{"formula": "MoP", "sg": "No. 187", "case": "WC-type phase, under pure shear stress on (0001) along [1-100]", "xc": "DFT-r2SCAN", "strain energy at 19.2% shear strain [meV atom⁻¹]": 240.5, "strain energy at 21% shear strain [meV atom⁻¹]": 272.8}
{"formula": "AlP (F-43m) with Si on 6.25% of the P sites (1.5×10²¹ cm⁻³)", "case": "periodic array of neutral dopants, at the undoped r2SCAN lattice, no spin-orbit coupling", "xc": "HSE06 on r²SCAN geometries", "remark": "not checked against measurements; its carriers are neither clearly free nor bound", "host-core-aligned shift of the conduction band minimum (CBM) with doping [eV]": 0.053, "retained spectral weight at the conduction band minimum (CBM) [%]": 99, "proportion of the CBM wavefunction residing on Si [%]": 2.2}
{"formula": "4H-SiC with a nitrided SiO2 dielectric on its polar faces", "case": "Si atom (bonded to 2 O at 1.57 to 1.61 Å, 1 H at 1.67 Å and 1 N at 1.68 Å; bonded to the added H; 1.5 Å into the amorphous SiO2 from the interface at the Si face (0001) of 4H-SiC) at an O vacancy with added H (charge +1; 0.8 Å into the amorphous SiO2 from the interface at the Si face (0001) of 4H-SiC) in a stack", "xc": "r²SCAN ΔSCF on HSE06 geometries", "remark": "atoms' shifts narrowly missed their lab check; one small model of the interface; a lower structure may be missing; the frozen core made Si's shifts 12% too large in test molecules; includes this model's interface dipole", "Si 2p CLS vs. the mean BE inside defect-free 4H-SiC [eV]": 2.75}
{"formula": "amorphous Ga-Zn oxide (Ga:Zn = 2:1)", "case": "O atom (bonded to 2 Ga and 1 Zn; 3.11 Å from the defect) at an O vacancy holding one H (charge -1; as H on metal; the missing O was bonded to 2 Ga and 1 Zn; nearest metals Zn at 1.8 Å, Ga at 1.8 Å, Ga at 2.4 Å, Ga at 3.0 Å and Ga at 3.2 Å)", "xc": "DFT-r2SCAN", "remark": "such values missed their lab check; a learned potential made the glass; it may ionize in a larger cell; metals trap two of the electrons", "¹⁷O QCC (C_Q) [MHz]": -4.42, "η (EFG)": 0.83}
{"formula": "β-Si3N4(0001) with 6.0 NH2 and 6.0 NH per nm²", "case": "band of the rock of NH2 bonded to two Si (one mode per cell) at the reacting site after the step N-H* + MoF6 → N-MoF5* + HF, 1.5 nm² cell", "xc": "r²SCAN+rVV10", "remark": "other bonds also changed, which the equation doesn't show; the product may have lower forms", "relative contribution of the named vibration to the band [%]": 75}
{"formula": "alpha-quartz SiO2", "sg": "P3221", "case": "S on O's site next to Sn on Si's site, net spin 0 μB at charge +2 and 1 μB at charge +1, in a metastable form at charge +1", "xc": "DFT-HSE06", "remark": "it has rearranged away from the named sites; one charge is never the lowest (negative U)", "total mass-weighted distortion ΔQ (+2/+1) [amu^½ Å]": 7.97, "ΔR_max between charge states +2 and +1 [angstrom]": 0.73}
{"formula": "H2O2* → OOH* + H* on Ir(111) with 1.9 hfac ligands per nm² preadsorbed", "case": "1.61 nm² cell, hfac: hexafluoroacetylacetonate", "xc": "harmonic transition-state theory on RPBE//rev-vdW-DF2", "remark": "an adsorbed state may be short-lived; the barrier may be far too high, as the path may not begin at the reactant's lowest pose; only an estimate, as no saddle converged; may be too fast, as any rise to the separated fragments isn't counted; a reactant or product has no intact minimum; further bonds break past the saddle; the reactant is unbound in this method, so this means little", "log10 of the forward rate constant in s⁻¹ at 200 °C": 8.9, "log10 of the forward rate constant in s⁻¹ at 300 °C": 9.6, "log10 of the forward rate constant in s⁻¹ at 400 °C": 10.1}
{"formula": "diamond cubic Si", "case": "Au substitutional neighboring a vanadium interstitial, charge +1, spin 1/2, about C2v symmetry, nucleus: Si with 4 Si at 2.33 to 2.42 Å and 1 V at 2.47 Å, 2.47 Å from the atom with the most spin, mean of 2 alike", "xc": "DD-PBE0 on HSE06 geometries", "remark": "the ground state is unsure; may be spin-contaminated; rough, as it's sensitive to the k-mesh; the isotropic part lacks core polarization", "isotropic hyperfine interaction with the ²⁹Si nucleus [MHz]": 32.1, "²⁹Si anisotropic HFCC A_aniso (A∥ = A_iso + 2A_aniso) [MHz]": 1.84}
{"formula": "a shorted capacitor of polar (Pca21) Hf0.5Zr0.5O2 (111) between Ir(111) electrodes", "case": "6 cation planes thick, ordered alloy, fcc Ir strained to fit the film, abrupt single-domain model, polarization counted from cubic fluorite, with 1/2 N added for each outermost cation at its top interface", "xc": "LDA on r²SCAN+rVV10 geometries", "remark": "not checked against measurements; such voltages were far off in lab checks, mostly with the wrong sign", "built-in potential Vbi (n-type Schottky barrier at the top electrode minus that at the bottom, at D = 0) [V]": 0.34}
{"formula": "CHCHCCH(O)CH2CH2CCH(ads) → CHCHCCH(O)CH2CH2CC(ads) + H(ads) on the Rh(100) surface", "xc": "optB88-vdW//rev-vdW-DF2", "remark": "not checked against measurements", "reaction energy for separately adsorbed reactants and products [eV]": 0.04}
{"formula": "a-InGaZnO (In:Ga:Zn = 1:1:2)", "case": "Ga atom (bonded to 4 O; 3.04 Å from the defect) at an O vacancy (charge +2; the missing O was bonded to 1 Ga and 2 Zn; nearest metals Zn at 2.4 Å, Zn at 2.5 Å, Ga at 3.0 Å, Zn at 3.1 Å and Ga at 3.3 Å)", "xc": "DFT-r2SCAN", "remark": "not checked against measurements; a learned potential made the glass; without the cell's charged background, about 0.2 eV higher per unit of positive charge; with the core hole its sign may differ", "Ga 1s BE shift (initial state only) vs. mean Ga BE of the defect-free film [eV]": 0.22, "initial-state contribution to the Ga 1s binding energy shift, referenced to the same atom with no defect present [eV]": 0.32}
{"formula": "bare Co(0001) surface", "case": "Si atom (in SiH2; bonded to 2 H, and to 3 Co of the surface) of the adsorbed product of the step SiH2Cl* → SiH2* + Cl* (earlier: SiH2Cl2 dissociates at its bond to Cl), adsorption density 1.19 nm⁻²", "xc": "r²SCAN+rVV10", "remark": "the product may have lower forms", "smallest bonded Si–H distance [angstrom]": 1.49, "max. Si-H bond distance [angstrom]": 1.67, "min. Si-Co bond length (to surface) [angstrom]": 2.24, "longest Si–Co bond length to the surface [angstrom]": 2.25, "vertical distance above the highest heavy atom of the adsorbate-free surface [angstrom]": 1.7}
{"formula": "thermal ALD of TiSi2 on Si-terminated C49-TiSi2(021) (axes a < c < b) from Ti(CH3CH(CH3)O)4, then SiH4", "case": "doses: 10 Pa for 2 s then 100 Pa for 10 s, with 5 s purges", "xc": "a mean-field microkinetic model on rev-vdW-DF2 (worse than guessing on published processes)", "remark": "this model missed its lab check; growth from the precursor alone may be false; the model has no sink for the precursor's carbon, so any that stays limits growth; no growth of TiSi2, with solid SiC favoured; that may be false, as this functional puts deposition too far uphill; the precursor alone deposits more if its residues can form a compound", "net Si GPC at 400 °C [atoms/nm²]": 0.00, "net Ti GPC at 400 °C [atoms/nm²]": 0.00}
{"formula": "α-GaN", "case": "Os_Ga, q = 0, S = 1/2, approximate Cs symmetry", "xc": "DD-PBE0 on HSE06 geometries", "integrated spin density summed over all Ga sites [electrons]": 0.11, "integrated spin density summed over all N sites [electrons]": 0.28, "integrated spin density summed over all Os sites [electrons]": 0.62}
{"formula": "wurtzite ZnO", "case": "As_O, net magnetization 0 μB (q = +5), 1 μB (q = +4), metastable geometry for q = +5", "xc": "DFT-HSE06", "remark": "it has rearranged away from the named sites; one charge is never the lowest (negative U); the same atoms are lower as another defect; an unsure charge correction; one vibration describes it poorly; from an extrapolated curve; such values missed their lab check", "Huang–Rhys S of the final charge state +4 after a vertical transition at the geometry of charge state +5": 92}
{"formula": "regular O atom (as a self-trapping site) near the interface of amorphous HfO2 on amorphous InGaZn4O7", "case": "3.7 Å into the amorphous HfO2 from interface 1, at a site bonded to 2 Hf, Fermi level at the VBM of amorphous InGaZn4O7", "xc": "DFT-r2SCAN", "remark": "one site in one model; not checked against measurements", "formation energy of the +1 charge state from the as-built neutral site [eV]": -0.31, "formation energy of the 0 charge state from the as-built neutral site [eV]": 0.00}
{"formula": "4H-SiC", "sg": "No. 186", "case": "Al_Si–Be_Si center, global-minimum configuration found for each charge state", "xc": "DFT-r2SCAN", "remark": "the pair may not be bound; not checked against measurements", "Ω_rel for q = -2 with EF at the valence-band maximum [Å³]": 3.5, "ΔV_rel (q = -2, EF = EC) [Å³]": 2.7, "dΔE_f/dε for (001) in-plane biaxial strain (positive in tension), q = -2, εF = 0 at the VBM [meV/%]": -32, "lowest slope of formation energy vs. tensile strain among defect orientations, uniaxial stress along [100], charge -2, Fermi level at the valence band maximum [meV/%]": -28, "max ∂E_form/∂ε for [100] uniaxial stress, tension positive, maximum taken over orientations, charge state q = -2, εF = VBM [meV/%]": -6}
{"formula": "a-InGaZnO (In:Ga:Zn = 10:1:1)", "case": "O atom (bonded to 3 In and 1 Zn at 1.94 to 2.38 Å), defect-free, melt-quenched sample 5", "xc": "HSE06 on r²SCAN geometries", "remark": "such values missed their lab check; a learned potential made the glass", "¹⁷O QCC (C_Q) [MHz]": -1.91}
{"formula": "Zn(C2H5)2 on O-precovered Ru(0001) (9.8 O/nm²)", "case": "slab cell with a surface area of 1.02 nm²", "xc": "rev-vdW-DF2", "remark": "it may split as it lands", "shortest interfacial H–Ru bond, adsorbate H to surface Ru [angstrom]": 1.99, "longest zinc-carbon bond length in the adsorbate [angstrom]": 2.01, "longest carbon-carbon bond length in the adsorbate [angstrom]": 1.53}
{"formula": "clean Mo(110) surface after addition of 21.5 H/nm²", "case": "recoil ejection of MoH from the surface, whole-group outward normal kick of MoH (shared ligands counted), surface bonds 10 Mo-Mo + 3 Mo-H + 1 H-Mo, Mo depth 1.17 Å below the highest atom, 0.84 nm² cell at 0 K", "xc": "DFT-r2SCAN", "remark": "this method missed its lab check on differences between elements' cohesive energies", "energy cost of removing a neutral MoH group with both fragment and surface held rigid [eV]": 9.06}
{"formula": "HfSiO4", "sg": "No. 141", "case": "B_Si–P_Si center, charge -1, spin 1/2, about C1 symmetry, nucleus: O with 1 P at 1.68 Å and 2 Hf at 2.11 to 2.18 Å, 1.68 Å from the atom with the most spin", "xc": "PBEsol on HSE06 geometries", "remark": "this charge is never the stable one", "¹⁷O isotropic hyperfine coupling constant [MHz]": -137, "anisotropic ¹⁷O hyperfine coupling constant b (A∥ = a + 2b) [MHz]": -24.6, "quadrupolar coupling constant χ of oxygen-17 [MHz]": -3.90, "site spin magnetisation (Voronoi-cell integration) [electrons]": 0.162}
{"formula": "interstitial H in amorphous In-Ti oxide (In:Ti = 5:1)", "case": "155-atom sample no. 5", "xc": "DD-PBE0 + transition-state theory with r²SCAN prefactors", "remark": "a learned potential made the glass; the activation energy is too high, to judge by measurements on In-Ga-Zn oxides", "diffusion activation energy of the defect (charge state +1, 100–400 °C) [eV]": 1.28, "Arrhenius pre-exponential of the diffusivity as log10(D0 in cm²/s), q = +1, T = 100–400 °C": -0.8}
{"formula": "SiO2/Si(110) stack", "case": "O atom (bonded to 2 Si at 1.64 to 1.67 Å with an angle of 141°; 2.6 Å from the defect's centre; 0.4 Å into the Si from the interface) at a Si vacancy (charge -1; spin moment 1 μB; 2.9 Å into the Si from the interface) in a stack", "xc": "HSE06 ΔSCF", "remark": "atoms' shifts narrowly missed their lab check; one small model of the interface; the mean of any spin-split line; includes this model's interface dipole", "ΔEB(O 1s) referenced to the average line position inside the a-SiO2 layer without the defect [eV]": -1.37}
{"formula": "a-InGaZnO (In:Ga:Zn = 1:1:4)", "case": "random O atom, non-defective", "xc": "r²SCAN with a full core hole", "remark": "such values missed their lab check; a learned potential made the glass", "centre of gravity of the oxygen K-edge absorption spectrum in the range 528–548 eV (broadened by 1 eV, calibrated to the experimental ZnO peak), mean for the 11 sites with 1 Ga and 2 Zn nearest neighbours [eV]": 538.63, "centre of gravity of the oxygen K-edge absorption spectrum in the range 528–548 eV (broadened by 1 eV, calibrated to the experimental ZnO peak), mean for the 3 sites with 2 In and 2 Zn nearest neighbours [eV]": 538.29, "O K-edge NEXAFS centroid position (528 to 548 eV, broadened by 1 eV, energy axis calibrated on the experimental ZnO peak, mean of the 3 absorbing sites with a first coordination shell of 1 In, 2 Ga and 1 Zn) [eV]": 538.71, "O K-edge NEXAFS centroid position (528 to 548 eV, broadened by 1 eV, energy axis calibrated on the experimental ZnO peak, mean of the 6 absorbing sites with a first coordination shell of 1 In, 1 Ga and 1 Zn) [eV]": 538.53, "O K-edge NEXAFS centroid position (528 to 548 eV, broadened by 1 eV, energy axis calibrated on the experimental ZnO peak, mean of the 4 absorbing sites with a first coordination shell of 1 In, 1 Ga and 2 Zn) [eV]": 538.56}